amorphous InGaZnO4 (cooled at 3 K/ps), O atom (neighbours Ga at 1.79 Å (which has 3 O), In at 2.11 Å (5 O), In at 2.29 Å (5 O); 2.33 Å from the defect) at an O vacancy holding one H (charge +1; as H on metal; the missing O was bonded to 2 In, 1 Ga and 1 Zn; nearest metals Ga at 1.6 Å, Zn at 2.0 Å, In at 2.2 Å, In at 2.6 Å and Zn at 3.3 Å); DFT (r2SCAN) (remark: such values missed their lab check; a learned potential made the glass; the sign means little, as η is near 1); electric quadrupole coupling constant C_Q of the O-17 nucleus -4.10 MHz; asymmetry parameter of the nuclear quadrupole interaction 0.97